Computed values

Task: estimate the DFT (PBEsol) result for the band of the skeletal bend at CH bonded to two C and O (mixed with the skeletal bend at Hf bonded to five O; rock of CH3 bonded to C; the higher in wavenumber of 2 such; 4 modes per cell) at the reacting site after the step O-H* + Hf(OiPr)4 → O-Hf(OiPr)3* + iPrOH on (101)-oriented alpha-cristobalite SiO₂ with 4.9 Q3 Si-OH surface sites per nm² (1.6 nm² cell) (remark: not checked against measurements; another conformer than in r2SCAN+rVV10; the product may have lower forms).
Answer: infrared intensity (per cell, field normal to the surface) 16 km/mol

Q: What does DD-r2SCAN + one-dimensional multiphonon theory with HSE06 coupling give for Mo on Al's site in wurtzite AlN [P63mc] (net spin 3 μB at charge 0 and 4 μB at charge -1, in a metastable form at charge 0) (remark: the carrier changes its orbital on the way; such values missed their lab check badly, and real capture can be far faster)?
A: The direct multiphonon capture cross-section at 300 K (electron capture at charge 0) is 5.6e-19 cm².

Task: estimate the rev-vdW-DF2 result for HCN adsorbed on the Ir(100) surface (remark: this method missed its lab check).
Answer: adsorption energy (negative if bound) -2.28 eV and formation energy (against CH4(g), NH3(g) and H2(g)) 0.93 eV

Q: What does r2SCAN + one-dimensional multiphonon theory with HSE06 coupling give for a N_O center in anatase TiO₂ (net spin 2 μB at charge +3 and 1 μB at charge +2, in a metastable form at charge +2) (remark: one charge is never the lowest (negative U); such values missed their lab check badly, and real capture can be far faster)?
A: The direct multiphonon capture cross-section at 300 K (electron capture at charge +3) is 2.9e-14 cm².

Q: What does DFT (PBEsol) give for TiO₂ in the rutile structure with 4 V in place of Ti and 1 vacant Ti site for every 12 formula units (lowest arrangement found, stress-free, space group P1, the ideal rutile cell's axes a ≤ b, single domain at 0 K and fixed strain) (remark: the same calculation in r2SCAN+rVV10 missed its lab check; the cell is polar, so this may be a frozen ferroelectric's response; undoped rutile TiO2 comes out much too soft)?
A: The lowest principal static permittivity is 70.9, the middle principal static permittivity is 101 and the highest principal static permittivity is 149.

Q: What does HSE06//r2SCAN+rVV10 give for hydroxylated monoclinic HfO2(001), with 7.6 bridging OH per nm² (1.05 nm² cell)?
A: The highest occupied level of the slab (relative to vacuum) is -7.82 eV and the lowest unoccupied level of the slab (relative to vacuum) is -1.85 eV.

Q: What does r2SCAN meta-GGA give for an In atom (bonded to 5 O and 1 H; to 5 O without the defect; 2.18 Å from the defect) at interstitial H (charge -1; as H on metal; nearest metals In at 1.8 Å, In at 2.2 Å, In at 2.8 Å, Ga at 3.6 Å and In at 3.6 Å) in amorphous In-Ga-Zn oxide (In:Ga:Zn = 3:1:1) (remark: not checked against measurements; a learned potential made the glass; the structure isn't a minimum in HSE06; usually not the lowest form at this charge; includes a lasting rearrangement of the glass; without the cell's charged background, about 0.2 eV higher per unit of positive charge; with the core hole its sign may differ)?
A: The initial-state In 1s binding-energy shift (relative to its element's mean in the defect-free film) is -0.16 eV and the initial-state In 1s binding-energy shift (relative to the same atom without the defect) is 0.10 eV.

Task: estimate the B3LYP-D4/C-PCM result for the third transition state in the aqueous cleavage of the Si-N bond of Si(NH2)F2-NHSiH3 (a cluster model of silicon nitride) by HF with H3PO4 (3 further explicit waters, etchant at 1 mol/L, its parts already together, associative path; at this point: 2 H transfers).
Answer: Si-N distance (bond to the leaving group) 1.848 Å and magnitude of the imaginary frequency 893 cm-1

Q: What does TASK on r2SCAN geometries give for InP (F-43m) with 6.25% of the In atoms replaced by Sc (1.2×10²¹ cm⁻³) (periodic array of neutral dopants, at the undoped r2SCAN+rVV10 lattice, no spin-orbit coupling) (remark: not checked against measurements)?
A: The dopant scattering potential for electrons (rms matrix element times cell volume, between states 1.07 Å⁻¹ apart and 0.81 eV from the band edge) is 76 eV Å³.

Q: What does r2SCAN+rVV10 on r2SCAN geometries give for one impact of a neutral 25 eV Ar atom on initially bare TiN(100), after 5.6 exchanges per nm² of N for O (incident along the normal, on a line that passes 1.02 Å from O at the top and 1.35 Å from Ti 0.2 Å below the top, slab at 0 K, at the moment of the greatest force on the projectile) (remark: not checked against measurements; one trajectory, not a mean)?
A: The potential energy (relative to the slab at rest and the projectile far away) is 11.90 eV.

Task: estimate the RPBE + defect scattering theory result for the (Oᵢ–V_Al) defect complex in Al₈Mo₃ [C2/m] (vacancy on the 4i Al site whose nearest neighbor is Mo at 2.55 Å, cell with β = 101°) (remark: not checked against measurements; only the initial slope, as a whole at.% may add far less; may not be converged with the cell's size).
Answer: residual resistivity in the dilute limit (averaged over directions) 3990 μΩ cm per at.%

Q: What does r2SCAN meta-GGA give for a Moᵢ center in zincblende GaAs [F4̄3m] (net spin 1 μB at charge +1 and 0 μB at charge 0)?
A: The mass-weighted displacement ΔQ between the charge states (+1/0) is 2.57 amu^½ Å and the largest displacement of an atom between the charge states (+1/0) is 0.14 Å.

Q: What does harmonic transition-state theory on RPBE//rev-vdW-DF2 give for CCN(ads) → CN(ads) + C(ads) on mixed-terminated (Al/Co) CoAl(110)?
A: The log10 of the backward rate constant in s⁻¹ (300 °C, per site at unit coverages) is -0.4.

Task: estimate the r2SCAN molecular dynamics result for the recoil ejection of Mg from the surface of bare MgO(100) modified by 2:1 Cl-for-O replacement (0.7/nm²) (kick along the outward normal to the Mg atom, which has 4 Mg-O and 1 Mg-Cl bonds to the surface and lies 2.45 Å below the highest atom, 1.41 nm² cell at 0 K) (remark: not checked against measurements).
Answer: outward kinetic energy left to the Mg once it has escaped (estimated after a recoil of 12.66 eV) 0.61 eV and outward kinetic energy left to the Mg once it has escaped (estimated after a recoil of 14.89 eV) 3.08 eV

Q: What does ωB97X-D3(BJ) give for the ligand redistribution TaCl₅(g) + Ga(CH₃)₃(g) → Ta(CH₃)Cl₄(g) + Ga(CH₃)₂Cl(g)?
A: The reaction entropy at 298 K and 1 bar is 14.8 J/(mol K) and the zero-point contribution to the reaction enthalpy is 1.7 kJ/mol.

Task: estimate the rev-vdW-DF2//r2SCAN+rVV10 result for the etch step (*Ge)(*Si)(*SiF)GeF + F(g) → (*Ge)(*Si)GeF2 + *SiF• (F• breaking the Ge-Si dimer bond, from the Ge side) on Si0.5Ge0.5(100)-(2×1), with one F on each dimer atom (at a site where one Ge atom starts bonded to F at 1.74, Si at 2.40, Si at 2.47, Ge at 2.44 Å, 1.22 nm² cell) (remark: not checked against measurements; one random arrangement of the alloy).
Answer: reaction energy (from the separated reactants to the product) -3.38 eV